Computed values

crystal  space group  method  result
Ag3SbS4  Pmn21  DFT (r2SCAN)  electric field gradient Vzz at Sb -0.63 ×10²¹ V/m²; asymmetry parameter of the electric field gradient at Sb 0.92; absolute value of eQV_zz/h at the antimony nucleus 8.23 MHz; highest nuclear quadrupole resonance frequency of antimony 2.21 MHz
YLiGe2O6  C2/c  DFT (r2SCAN)  electric field gradient Vzz at Ge -7.18 ×10²¹ V/m²; asymmetry parameter of the electric field gradient at Ge 0.56; absolute value of eQV_zz/h at the germanium nucleus 34.0 MHz; highest nuclear quadrupole resonance frequency of germanium 5.52 MHz
AuCsO  I4/mmm  r2SCAN+rVV10  electric field gradient Vzz at Cs 11.0 ×10²¹ V/m²; asymmetry parameter of the electric field gradient at Cs 0.81; absolute value of eQV_zz/h at the cesium nucleus 0.913 MHz; highest nuclear quadrupole resonance frequency of cesium 0.182 MHz; electric field gradient Vzz at O -12.0 ×10²¹ V/m²; asymmetry parameter of the electric field gradient at O 0.24
ZrBr (zirconium monobromide)  R-3m  r2SCAN+rVV10  electric field gradient Vzz at Zr -1.14 ×10²¹ V/m²; asymmetry parameter of the electric field gradient at Zr 0.00; absolute value of eQV_zz/h at the zirconium nucleus 4.84 MHz; highest nuclear quadrupole resonance frequency of zirconium 1.45 MHz; electric field gradient Vzz at Br 4.54 ×10²¹ V/m²; asymmetry parameter of the electric field gradient at Br 0.00
Co2RhSe4  P-1  DFT (r2SCAN)  electric field gradient Vzz at Co -4.62 ×10²¹ V/m²; asymmetry parameter of the electric field gradient at Co 0.51; absolute value of eQV_zz/h at the cobalt nucleus 46.9 MHz; highest nuclear quadrupole resonance frequency of cobalt 9.79 MHz; electric field gradient Vzz at Rh -3.19 ×10²¹ V/m²; asymmetry parameter of the electric field gradient at Rh 0.40
CuBrCl  Cm  r2SCAN+U+rVV10  electric field gradient Vzz at Cu -11.1 ×10²¹ V/m²; asymmetry parameter of the electric field gradient at Cu 0.04; absolute value of eQV_zz/h at the copper nucleus 59.0 MHz; highest nuclear quadrupole resonance frequency of copper 29.5 MHz; electric field gradient Vzz at Br -26.1 ×10²¹ V/m²; asymmetry parameter of the electric field gradient at Br 0.19
CuLi5Te3  C2/c  DFT (r2SCAN)  electric field gradient Vzz at Cu -1.22 ×10²¹ V/m²; asymmetry parameter of the electric field gradient at Cu 0.90; absolute value of eQV_zz/h at the copper nucleus 6.50 MHz; highest nuclear quadrupole resonance frequency of copper 3.66 MHz
AgPd2RhBa8  P2/m  DFT (r2SCAN)  electric field gradient Vzz at Rh -0.66 ×10²¹ V/m²; asymmetry parameter of the electric field gradient at Rh 0.11; electric field gradient Vzz at Pd -2.09 ×10²¹ V/m²; asymmetry parameter of the electric field gradient at Pd 0.94; absolute value of eQV_zz/h at the palladium nucleus 33.3 MHz; highest nuclear quadrupole resonance frequency of palladium 8.90 MHz
ScKSe4  P4/nbm  r2SCAN+rVV10  electric field gradient Vzz at K -1.12 ×10²¹ V/m²; asymmetry parameter of the electric field gradient at K 0.00; absolute value of eQV_zz/h at the potassium nucleus 1.63 MHz; highest nuclear quadrupole resonance frequency of potassium 0.814 MHz; electric field gradient Vzz at Sc 1.20 ×10²¹ V/m²; asymmetry parameter of the electric field gradient at Sc 0.00
CsNaPaCl6  P-31c  r2SCAN+rVV10  electric field gradient Vzz at Cs -3.42 ×10²¹ V/m²; asymmetry parameter of the electric field gradient at Cs 0.00; absolute value of eQV_zz/h at the cesium nucleus 0.284 MHz; highest nuclear quadrupole resonance frequency of cesium 0.061 MHz; electric field gradient Vzz at Na 0.055 ×10²¹ V/m²; asymmetry parameter of the electric field gradient at Na 0.00
AuSc4AsSe2  P2/m  DFT (r2SCAN)  electric field gradient Vzz at As -0.97 ×10²¹ V/m²; asymmetry parameter of the electric field gradient at As 0.78; absolute value of eQV_zz/h at the arsenic nucleus 7.29 MHz; highest nuclear quadrupole resonance frequency of arsenic 4.00 MHz
ZnMg6Ba2  C2/m  DFT (r2SCAN)  electric field gradient Vzz at Ba 4.86 ×10²¹ V/m²; asymmetry parameter of the electric field gradient at Ba 0.92; absolute value of eQV_zz/h at the barium nucleus 27.7 MHz; highest nuclear quadrupole resonance frequency of barium 15.7 MHz; electric field gradient Vzz at Zn -2.92 ×10²¹ V/m²; asymmetry parameter of the electric field gradient at Zn 0.89
In2Au5Ag  Pbam  DFT (r2SCAN)  electric field gradient Vzz at Ag -3.70 ×10²¹ V/m²; asymmetry parameter of the electric field gradient at Ag 0.70
BeLiNaF4  Pnma  DFT (r2SCAN)  electric field gradient Vzz at Na 0.78 ×10²¹ V/m²; asymmetry parameter of the electric field gradient at Na 0.03; absolute value of eQV_zz/h at the sodium nucleus 1.96 MHz; highest nuclear quadrupole resonance frequency of sodium 0.980 MHz; electric field gradient Vzz at Li 0.042 ×10²¹ V/m²; asymmetry parameter of the electric field gradient at Li 0.23
Pd5LaSrGe2  P4/mmm  DFT (r2SCAN)  electric field gradient Vzz at Sr 0.66 ×10²¹ V/m²; asymmetry parameter of the electric field gradient at Sr 0.00; absolute value of eQV_zz/h at the strontium nucleus 4.90 MHz; highest nuclear quadrupole resonance frequency of strontium 0.816 MHz; electric field gradient Vzz at La -6.51 ×10²¹ V/m²; asymmetry parameter of the electric field gradient at La 0.00
LaAgPF  P4/nmm  DFT (r2SCAN)  electric field gradient Vzz at P 3.92 ×10²¹ V/m²; asymmetry parameter of the electric field gradient at P 0.00; electric field gradient Vzz at F 0.94 ×10²¹ V/m²; asymmetry parameter of the electric field gradient at F 0.00
Cu2AgAu4  Pbam  DFT (r2SCAN)  electric field gradient Vzz at Ag 4.70 ×10²¹ V/m²; asymmetry parameter of the electric field gradient at Ag 0.42
Ac2RhSi3  Fmmm  DFT (r2SCAN)  electric field gradient Vzz at Rh 17.0 ×10²¹ V/m²; asymmetry parameter of the electric field gradient at Rh 0.07
W2Nb4Ge3C3  C2/c  DFT (r2SCAN)  electric field gradient Vzz at W -4.29 ×10²¹ V/m²; asymmetry parameter of the electric field gradient at W 0.33
ThCs2Te3  C2/m  r2SCAN+rVV10  electric field gradient Vzz at Th -2.18 ×10²¹ V/m²; asymmetry parameter of the electric field gradient at Th 0.48; absolute value of eQV_zz/h at the thorium nucleus 164 MHz; highest nuclear quadrupole resonance frequency of thorium 47.2 MHz
AlPd2La  Pnma  DFT (r2SCAN)  electric field gradient Vzz at La 4.23 ×10²¹ V/m²; asymmetry parameter of the electric field gradient at La 0.14; absolute value of eQV_zz/h at the lanthanum nucleus 21.1 MHz; highest nuclear quadrupole resonance frequency of lanthanum 4.51 MHz; electric field gradient Vzz at Pd -8.93 ×10²¹ V/m²; asymmetry parameter of the electric field gradient at Pd 0.83
RhTa4C2  Cmcm  DFT (r2SCAN)  electric field gradient Vzz at Rh 10.7 ×10²¹ V/m²; asymmetry parameter of the electric field gradient at Rh 0.88; electric field gradient Vzz at C -0.30 ×10²¹ V/m²; asymmetry parameter of the electric field gradient at C 0.28
IBr (iodine bromide)  Cmcm  r2SCAN+rVV10  electric field gradient Vzz at I 168 ×10²¹ V/m²; asymmetry parameter of the electric field gradient at I 0.09; absolute value of eQV_zz/h at the iodine nucleus 2793 MHz; highest nuclear quadrupole resonance frequency of iodine 837 MHz; electric field gradient Vzz at Br -48.2 ×10²¹ V/m²; asymmetry parameter of the electric field gradient at Br 0.50
WTa3Zr2  R-3m  DFT (r2SCAN)  electric field gradient Vzz at Zr 3.56 ×10²¹ V/m²; asymmetry parameter of the electric field gradient at Zr 0.00; absolute value of eQV_zz/h at the zirconium nucleus 15.2 MHz; highest nuclear quadrupole resonance frequency of zirconium 4.55 MHz; electric field gradient Vzz at Ta 8.23 ×10²¹ V/m²; asymmetry parameter of the electric field gradient at Ta 0.37
C12H12NaO12Y  C2221  r2SCAN+rVV10  electric field gradient Vzz at Na -0.66 ×10²¹ V/m²; asymmetry parameter of the electric field gradient at Na 0.28; absolute value of eQV_zz/h at the sodium nucleus 1.65 MHz; highest nuclear quadrupole resonance frequency of sodium 0.837 MHz; electric field gradient Vzz at Y -3.58 ×10²¹ V/m²; asymmetry parameter of the electric field gradient at Y 0.80
NiBa2AsN  P4/mmm  DFT (r2SCAN)  electric field gradient Vzz at N -3.57 ×10²¹ V/m²; asymmetry parameter of the electric field gradient at N 0.00; absolute value of eQV_zz/h at the nitrogen nucleus 1.76 MHz; highest nuclear quadrupole resonance frequency of nitrogen 1.32 MHz
CdMoTeO6  P-421m  r2SCAN+rVV10  electric field gradient Vzz at Te -50.7 ×10²¹ V/m²; asymmetry parameter of the electric field gradient at Te 0.67
AlCuTeSe  I212121  DFT (r2SCAN)  electric field gradient Vzz at Cu 0.70 ×10²¹ V/m²; asymmetry parameter of the electric field gradient at Cu 0.36; absolute value of eQV_zz/h at the copper nucleus 3.72 MHz; highest nuclear quadrupole resonance frequency of copper 1.90 MHz; electric field gradient Vzz at Al 0.169 ×10²¹ V/m²; asymmetry parameter of the electric field gradient at Al 0.88
Pd2ScCa  P4/mmm  DFT (r2SCAN)  electric field gradient Vzz at Ca -1.63 ×10²¹ V/m²; asymmetry parameter of the electric field gradient at Ca 0.00; absolute value of eQV_zz/h at the calcium nucleus 1.61 MHz; highest nuclear quadrupole resonance frequency of calcium 0.345 MHz; electric field gradient Vzz at Sc 1.13 ×10²¹ V/m²; asymmetry parameter of the electric field gradient at Sc 0.00
PtS6Cl2  P-1  r2SCAN+rVV10  electric field gradient Vzz at Cl 22.4 ×10²¹ V/m²; asymmetry parameter of the electric field gradient at Cl 0.07; absolute value of eQV_zz/h at the chlorine nucleus 44.2 MHz; highest nuclear quadrupole resonance frequency of chlorine 22.1 MHz
Ir2NiY4  R-3m  DFT (r2SCAN)  electric field gradient Vzz at Ni -0.14 ×10²¹ V/m²; asymmetry parameter of the electric field gradient at Ni 0.00; absolute value of eQV_zz/h at the nickel nucleus 0.546 MHz; highest nuclear quadrupole resonance frequency of nickel 0.273 MHz
Co2ScB6  Immm  DFT (r2SCAN)  electric field gradient Vzz at Sc 3.65 ×10²¹ V/m²; asymmetry parameter of the electric field gradient at Sc 0.57; absolute value of eQV_zz/h at the scandium nucleus 19.4 MHz; highest nuclear quadrupole resonance frequency of scandium 4.02 MHz; electric field gradient Vzz at Co -2.71 ×10²¹ V/m²; asymmetry parameter of the electric field gradient at Co 0.59